Compound	Case	Theory	Remark	Result
clean (110) facet of W	reaction C2H5S* → C2H5* + S* at a full inhibitor layer of ethanethiol (bound by EtSH → C2H5S* + ½ H2; 6.1 per nm²), 1.48 nm² cell	transition-state theory on optB88-vdW//r2SCAN+rVV10	r2SCAN+rVV10 missed its lab check on layers' densities and losses; other bonds change too; the loss may only thin the layer; the product can fall back, so it assumes a further step that takes 1 s; the products may lie far above their lowest places	log₁₀ of the net reaction rate per surface site (s⁻¹) at 150 °C, side reactions ignored 2.6; log₁₀ of the net reaction rate per surface site (s⁻¹) at 250 °C, side reactions ignored 2.1; log₁₀ of the net reaction rate per surface site (s⁻¹) at 350 °C, side reactions ignored 1.8; log₁₀ of the net reaction rate per surface site (s⁻¹) at 450 °C, side reactions ignored 1.5
clean (0001) facet of Ru	reaction [C6H15O3Si]* + MoO2Cl2 → Cl* + [C6H15O3Si]MoO2Cl* at a full inhibitor layer of trimethoxy(propyl)silane (bound by Si(nPr)(OMe)3 → SiC6H15O3* + ½ H2; 1.9 per nm²), 1.57 nm² cell, gas at 10 Pa	transition-state theory on rev-vdW-DF2//r2SCAN+rVV10	not checked against measurements; from a constrained structure, not a true saddle; other bonds change too; the adsorbed precursor is ionized, so this holds only at about one per cell; the product can fall back, so it assumes a further step that takes 1 s; the top may be a constrained point on the way into the layer; with estimated vibrations	log₁₀ of the net reaction rate per surface site (s⁻¹) at 250 °C, side reactions ignored -6.5; log₁₀ of the net reaction rate per surface site (s⁻¹) at 400 °C, side reactions ignored -8.1; log₁₀ of the net reaction rate per surface site (s⁻¹) at 550 °C, side reactions ignored -9.0